Calculated properties

[RPBE on r²SCAN geometries] missing Ti atom in amorphous Ti₄₂Si₈N₅₀, mean over sites (remark: not checked against measurements; a learned potential made the glass; sites were chosen for an easy hop of the host's atom): E_form with bulk Ti as the reference = 3.02 eV
[PBEsol + Boltzmann transport with a constant relaxation time] LaPdHg (P-62m), r2SCAN structure (remark: the same calculation in r2SCAN missed its lab check on Hall coefficients for a constant mean free path): ordinary Hall effect (OHE) coefficient in a weak a-axis magnetic field at 295 K (negative for electrons) = -2.70 ×10⁻¹⁰ m³/C, RH (ordinary, B → 0, B ∥ c, T = 295 K, negative if electron-like) = -0.889 ×10⁻¹⁰ m³/C, ordinary Hall coefficient R0 in the weak-field limit at 295 K, averaged over directions (negative for electron-like carriers) = -2.10 ×10⁻¹⁰ m³/C
[RPBE + a Boltzmann size-effect model] RhSi (Pnma), averaged over orientations, single crystal with fully diffuse surfaces (remark: not checked against measurements; its bulk resistivity comes from a calculation that missed its lab check): square-wire resistivity at 295 K and 5 nm linewidth = 254 micro-ohm cm, square-wire resistivity at 295 K and 10 nm linewidth = 188 micro-ohm cm, square-wire resistivity at 295 K and 20 nm linewidth = 156 micro-ohm cm, square-wire resistivity at 295 K and 50 nm linewidth = 137 micro-ohm cm
[HSE06 on r²SCAN geometries] a-Ga-Zn-O (cation ratio Ga:Zn = 1:1), Zn atom (bonded to 4 O at 1.91 to 2.08 Å), defect-free, quenched sample 1 (remark: such values missed their lab check; a learned potential made the glass): ⁶⁷Zn quadrupole coupling constant (C_Q) = -26.2 MHz
[DFT (r2SCAN)] Zr at the Σ9 (114)[1-10] symmetric tilt grain boundary in bcc Mo, substituting on the most open Mo site, one solute atom per 0.84 nm² (remark: this method missed its lab check): E_seg vs. substitutional solute in bulk Mo (E_seg < 0: segregation favored) = -1.52 eV
[transition-state theory on rev-vdW-DF2//r²SCAN+rVV10] 2×1-reconstructed Si(001), otherwise H-terminated, reaction GeH3* + H* → GeH2* + H2(g) (elimination from an adsorbed fragment; the group's H leaves with the other site's H) at the two atoms of one dimer (Ge-GeH3 and Ge-H), 2.36 nm² cell (remark: not checked against measurements; may be too high, as the path was followed without spin): log₁₀ of the first-order rate constant for barrier crossing at 400 °C, in s⁻¹ = 1.0, log₁₀ of the first-order rate constant for barrier crossing at 600 °C, in s⁻¹ = 4.1, log₁₀ of the first-order rate constant for barrier crossing at 800 °C, in s⁻¹ = 6.0, log₁₀ of the first-order rate constant for barrier crossing at 1000 °C, in s⁻¹ = 7.4
[hybrid DFT (HSE06)] Ca,O-codoped wurtzite Al₀.₆₇Sc₀.₃₃N with 4.17% of the cation sites occupied by Ca and 4.17% of the anion sites by O, stress-free, one quasi-random Al30Sc16Ca2N46O2 cell (remark: this method missed its lab check): calculated bandgap energy (counting any defect levels) = 4.14 eV
[HSE06 on r²SCAN geometries] a-InGaZnO₄ model prepared by cooling at 3 K/ps, In atom (neighbours O at 2.12, 2.13, 2.18, 2.55 and 2.57 Å; H at 1.77 Å; nearest metal Ga at 3.31 Å; 1.77 Å from the defect) at an O vacancy holding one H (charge 0; as H on metal; the missing O was bonded to 1 In, 1 Ga and 2 Zn; nearest metals Ga at 1.8 Å, Zn at 2.1 Å, In at 2.4 Å, Zn at 2.5 Å and Ga at 3.5 Å) (remark: not checked against measurements; a learned potential made the glass; it may ionize in a larger cell; this method's Ga and In couplings were 30 to 70% too small in two measured radicals; the isotropic part lacks core polarization; this form is never the stable one in HSE06): ¹¹⁵In isotropic hyperfine coupling constant = 199 MHz, ¹¹⁵In A-tensor principal value (smallest by absolute value) = 188 MHz, ¹¹⁵In A-tensor principal value (middle by absolute value) = 190 MHz, A_max(¹¹⁵In) (hyperfine principal value of largest magnitude) = 218 MHz
[DFT (r2SCAN)] a-In–Ga–Zn–O with cation ratio In:Ga:Zn = 1:3:6, O atom (bonded to 1 In, 2 Ga and 1 Zn; 2.46 Å from the defect) at an O vacancy holding one H (charge +1; as H on metal; the missing O was bonded to 2 In, 1 Ga and 1 Zn; nearest metals In at 1.8 Å, Zn at 2.2 Å, Ga at 2.2 Å, In at 2.5 Å and Zn at 3.4 Å) (remark: such values missed their lab check; a learned potential made the glass; includes a lasting rearrangement of the glass; the sign means little, as η is near 1): oxygen-17 quadrupolar coupling C_Q = 2.77 MHz, electric field gradient asymmetry parameter = 0.90
[rev-vdW-DF2 with spin-orbit coupling] AbA-BcB-AbA-stacked 3-layer WSe₂, sites lettered from the bottom, anions in capitals (remark: not checked against measurements): average electrostatic potential at the atoms of layer 2 relative to those of layer 1 (layers numbered from the bottom) = -40.3 mV, average electrostatic potential at the atoms of layer 3 relative to those of layer 2 (layers numbered from the bottom) = 40.3 mV
[HSE06 ΔSCF on r²SCAN+rVV10 geometries] low-cristobalite SiO₂ (101) facet terminated by single silanols at 4.9/nm², Cl atom (in Cl3HTa; bonded to Ta; Cl-Ta 2.35 Å; one of 2 alike) of the adsorbed product of the step O-TaCl4* + SiH4 → O-TaHCl3* + SiH3Cl (earlier: TaCl5 binds at O-H and loses Cl as HCl), coverage 0.61 per nm² (remark: not checked against measurements; the product may have lower forms): Cl 2p3/2 BE shift (ref. average of the inequivalent Ta-bonded Cl atoms in TaCl₅ gas) = -1.07 eV
[transition-state theory on HSE06-D3(BJ)//r²SCAN+rVV10] Cu native-oxide surrogate, Cu₂O(100) with 5.6 bridging OH per square nanometer, reaction O-H* + Zr(NMe2)4 → O-Zr(NMe2)3* + HNMe2 (Zr(NMe2)4 = tetrakis(dimethylamido)zirconium), 1.43 nm² cell, gas at 10 Pa (remark: r2SCAN+rVV10 missed its lab check on sticking probabilities; a higher saddle may lie on the way; an upper limit; includes a rearrangement of the surface; no saddle was found): log10 of the net turnover frequency in s⁻¹ at 150 °C, neglecting competing reactions = 4.2, log10 of the net turnover frequency in s⁻¹ at 250 °C, neglecting competing reactions = 4.1, log10 of the net turnover frequency in s⁻¹ at 350 °C, neglecting competing reactions = 4.1, log10 of the net turnover frequency in s⁻¹ at 450 °C, neglecting competing reactions = 4.1
[transition-state theory on r²SCAN+rVV10] bare W(110), dicarbonyl(methylcyclopentadienyl)(nitrosyl)molybdenum adsorbed on a full inhibitor layer of (dimethylamino)trimethylsilane (bound by SiMe3(NMe2) → SiC5H14N* + ½ H2; 2.0 per nm²), 1.48 nm² cell (remark: not checked against measurements; with estimated vibrations): log10(k_des/s⁻¹) for molecular desorption at 150 °C = 12.3
[r²SCAN-D4/SMD//B3LYP-D4] cleavage of the Si–N bond of the silicon nitride cluster model Si(OH)₃-NH₂ by H₃PO₄ in aqueous solution, 3 further explicit waters, etchant at 1 mol/L, associative path (remark: this method missed its lab check; ωB97M-V's Si-N barriers are far below those from measured etch rates): activation free energy at 25 °C (largest rise from the reactants or any earlier minimum) = 25.5 kJ mol⁻¹, log10 k (Eyring, per bond, k in s⁻¹, 25 °C, 1 M etchant) = 8.3
[optB88-vdW//rev-vdW-DF2] Al(C₂H₅)₃ on Al/Ni-terminated NiAl(110) with 2.1 preadsorbed CH₂CHCH₂ per nm², 0.94 nm² cell (remark: the same calculation in rev-vdW-DF2 missed its lab check on clean surfaces): adsorbate binding energy (negative = attractive) = -1.25 eV, weakening of adsorption relative to the clean surface (positive if weaker) = 0.00 eV
[HSE06 (partly with r²SCAN force constants) + T-matrix and Boltzmann transport] 4H-SiC (P6₃mc, no. 186), vanadium dopant on a Si site, 4H polytype, quasi-cubic (k) Si site, charge -1, 2 unpaired electrons, no free-carrier scattering, averaged over directions (remark: the same calculation in r2SCAN missed its lab check on dopants that give free carriers; the defect's scattering is probably a little low; leaves out scattering by the defect's spin or reorientation; from a small supercell, whose images affect the defect strongly): κ_lat(300 K) at a defect concentration of 1×10¹⁷ cm⁻³ = 470 W m⁻¹ K⁻¹, κph (T = 300 K, n_def = 1 × 10¹⁸ cm⁻³) = 457 W m⁻¹ K⁻¹, kL (300 K, defect conc. 1e19 cm⁻³) = 385 W m⁻¹ K⁻¹, κph (T = 300 K, N_def = 1 × 10²⁰ cm⁻³) = 234 W m⁻¹ K⁻¹, lattice thermal conductivity at 300 K for a defect concentration of 1 × 10²¹ cm⁻³ = 106 W m⁻¹ K⁻¹
[transition-state theory on optB88-vdW//r²SCAN+rVV10] amorphous WO₃ surface bearing 4.1 OH groups per square nanometer, a model of the native oxide on W metal, reaction OH* + Hacac → acac* + H2O (Hacac = acetylacetone (enol)), 1.46 nm² cell, gas at 10 Pa (remark: not checked against measurements; one patch of a glass that a learned potential made; other bonds change too; with estimated vibrations): Arrhenius activation energy for product desorption into the gas phase at 250 °C = 0.44 eV, log10 of the first-order rate constant for desorption of the gaseous product in s⁻¹ at 250 °C = 12.2
[PBEsol (partly with r²SCAN force constants) + T-matrix and Boltzmann transport] m-ZrO₂, Ga_Zr defect, charge -1, no free-carrier scattering, averaged over directions (remark: the same calculation in r2SCAN missed its lab check on dopants that give free carriers; the defect's scattering is probably a little low; the host's anharmonic force constants fit less well than usual): κ_lat(300 K) at a defect concentration of 1×10¹⁷ cm⁻³ = 10.7 W m⁻¹ K⁻¹, κph (T = 300 K, n_def = 1 × 10¹⁸ cm⁻³) = 10.7 W m⁻¹ K⁻¹, kL (300 K, defect conc. 1e19 cm⁻³) = 10.5 W m⁻¹ K⁻¹, κph (T = 300 K, N_def = 1 × 10²⁰ cm⁻³) = 9.26 W m⁻¹ K⁻¹, lattice thermal conductivity at 300 K for a defect concentration of 1 × 10²¹ cm⁻³ = 5.66 W m⁻¹ K⁻¹
[r²SCAN on r²SCAN+rVV10 geometries] hydrogenated amorphous silicon nitride (a-SiN:H, 20 at.% H, Si₄₄N₆₂H₂₆ supercell), reaction Si-N + NH3 → Si-NH2 + H-N of one molecule with one Si-N bond, at one 1.79 Å bond picked for a low transition state and for a low product, with the attacked Si bonded to 1 H and 3 N, and the leaving N to 1 H and 2 Si at angles of 109° and 136° to the bond (remark: barely checked against measurements; the glass is a bond-switching model; probably about 0.2 eV too low, to judge by coupled cluster on molecules): Ea (from the molecule's lowest state next to the bond) = 0.65 eV
[DFT (r2SCAN)] the Σ99 (557)[1-10] symmetric tilt grain boundary in rock-salt MgO (remark: from thin grains and few k-points, so it can be tenths of an eV off; the two grains' band edges are offset, which narrows the gap): highest occupied state energy referenced to the bulk valence-band maximum = 0.41 eV, lowest unoccupied level measured from the bulk CBM = -0.92 eV
[DFT-PBEsol] Si substituting for Ru at the coincidence interface of RuAl(110) with Si-terminated 3C-SiC(111), one solute atom per 1.64 nm², matched at 13:20 surface cells, rotated by 16.1°, SiC strained by 0.8% and -1.3% (remark: the same calculation in r2SCAN missed its lab check; an idealized interface, with no sites tried inside the SiC; includes a transfer of charge that parted faces wouldn't have): change in ideal work of separation per segregant atom, Rice-Wang thermodynamic model, segregant on the SiC fracture surface (negative if embrittling) = -0.44 eV
[r²SCAN with HSE06 band edges] cubic CaF₂ (Fm3̄m, no. 225), Wᵢ defect (remark: a lower state may be missing; the guest may have taken a host atom's site; a further charge may be stable; the carriers may be the host's own; a charge may not be stable): highest thermodynamically stable charge state = 5 e
[PBEsol (partly with r²SCAN force constants) + T-matrix and Boltzmann transport] AlSb, Sn_Al defect, charge +1, no free-carrier scattering, 1e20 defects/cm³ (remark: the same calculation in r2SCAN missed its lab check on dopants that give free carriers; the defect's scattering is probably a little low): drop in κ_lat at T = 300 K = 41 %, additional thermal resistivity at 300 K = 17 m K/kW
[ωB97X-D3(BJ)] gaseous AlCl2(NH2)⁻, doublet, anion of: amidodichloroaluminium: highest Hirshfeld-partitioned spin population at a single Cl center = 0.09, amido ligand spin population (Hirshfeld) = 0.07